* monolayer SnTe (SnS type), at +2% strain along the zigzag axis with the other axis held, uniform polarization reversal at fixed lattice, s is the path length over all atoms: r²SCAN+rVV10 (remark: not checked against measurements) armchair-direction polar displacement of the metals at reaction coordinate s = 0.06 Å 0.22 Å, armchair-direction polar displacement of the metals at reaction coordinate s = 0.13 Å 0.19 Å, armchair-direction polar displacement of the metals at reaction coordinate s = 0.2 Å 0.14 Å, armchair-direction polar displacement of the metals at reaction coordinate s = 0.28 Å 0.08 Å, armchair-direction polar displacement of the metals at reaction coordinate s = 0.36 Å 0.00 Å